DFT-PBEsol gives hexagonal barium germanide BaGe<sub>2</sub> (P6/mmm) a bulk modulus B<sub>0</sub> of 43 GPa.
PET-OMat-S (machine-learned potential) gives Ni2GaS3 (Cc) a bulk modulus B<sub>0</sub> of 90 GPa.
DFT-r2SCAN gives tetragonal Sr<sub>6</sub>SnSiO<sub>2</sub> (P4/mmm) (in the unit cell of Ca<sub>6</sub>SnSiO<sub>2</sub>) a bulk modulus B<sub>0</sub> of 112 GPa.
PET-OMat-S (machine-learned potential) gives monoclinic Mn<sub>2</sub>SiGe (P2<sub>1</sub>) a bulk modulus B<sub>0</sub> of 110 GPa.
DFT-PBEsol gives trigonal cesium cadmium iridium chloride CsCdIrCl<sub>6</sub> (P312) a bulk modulus B<sub>0</sub> of 18 GPa.
PET-OMat-S (machine-learned potential) predicts that tetragonal Ni<sub>3</sub>ZnAl<sub>2</sub> intermetallic (P4/mmm) has a bulk modulus B<sub>0</sub> of 154 GPa.
PET-OMat-S (machine-learned potential) gives monoclinic SrCoAl<sub>2</sub> intermetallic (P2<sub>1</sub>/m) a bulk modulus B<sub>0</sub> of 50 GPa.
DFT (LDA) predicts that Rh (Fm-3m) has a bulk modulus B<sub>0</sub> of 332 GPa. In experiments on Rh (Fm-3m), the bulk modulus is 267 GPa (fcc, 300 K).
SevenNet-0 (machine-learned potential) predicts that CsFeF6 (R-3m) has a bulk modulus B<sub>0</sub> of 10 GPa.
MACE-MPA-0 (machine-learned potential) gives monoclinic magnesium cadmium zinc sulfide Mg<sub>2</sub>Cd<sub>2</sub>Zn<sub>3</sub>S<sub>7</sub> (Cm) a bulk modulus B<sub>0</sub> of 60 GPa.
DFT-PBEsol gives NaBa2O6Cl (Fm-3m) a bulk modulus B<sub>0</sub> of 95 GPa.
DFT-r2SCAN predicts that tetragonal Ta<sub>5</sub>Co intermetallic (P4/mmm) has a bulk modulus B<sub>0</sub> of 212 GPa.
HSE12s gives orthorhombic SrCa<sub>3</sub>Ir<sub>2</sub>Ag<sub>2</sub>N<sub>2</sub> (Fmmm) a bulk modulus B<sub>0</sub> of 80 GPa.
DFT-PBEsol gives Cu2ZnGaTe4 (Aem2) a bulk modulus B<sub>0</sub> of 57 GPa.
MACE-MPA-0 (machine-learned potential) gives monoclinic Mo<sub>3</sub>Te<sub>2</sub>S<sub>2</sub> (C2/m) a bulk modulus B<sub>0</sub> of 85 GPa.
DFT-PBEsol predicts that tetragonal TiMnPd<sub>6</sub> intermetallic (P4/mmm) (at 10 GPa) has a bulk modulus B<sub>0</sub> of 243 GPa.
DFT-PBEsol predicts that tetragonal cesium silver cadmium telluride CsAgCdTe<sub>2</sub> (I-4m2) has a bulk modulus B<sub>0</sub> of 24 GPa.
DFT (LDA) predicts that Co2PtAl3 (P4/mmm) has a bulk modulus B<sub>0</sub> of 206 GPa.
PET-MAD-S 1.6 (machine-learned potential) gives tetragonal BaInSiF (P4/nmm) a bulk modulus B<sub>0</sub> of 43 GPa.
SevenNet-l3i5 (machine-learned potential) predicts that monoclinic lithium scandium ruthenium oxide LiSc<sub>2</sub>RuO<sub>6</sub> (C2/m) has a bulk modulus B<sub>0</sub> of 68 GPa.
PET-OMAD-S (machine-learned potential) gives tetragonal AgCuHgSiSe<sub>4</sub> (I-4) a bulk modulus B<sub>0</sub> of 61 GPa.
PET-MAD-S 1.6 (machine-learned potential) gives cubic LiTlGeF<sub>6</sub> (F-43m) a bulk modulus B<sub>0</sub> of 36 GPa.
MACE-MPA-0 (machine-learned potential) predicts that trigonal potassium silver ruthenium chloride KAgRuCl<sub>6</sub> (P312) has a bulk modulus B<sub>0</sub> of 12 GPa.
MACE-MPA-0 (machine-learned potential) predicts that orthorhombic MgSi<sub>2</sub>O<sub>5</sub> (Cmcm) has a bulk modulus B<sub>0</sub> of 156 GPa.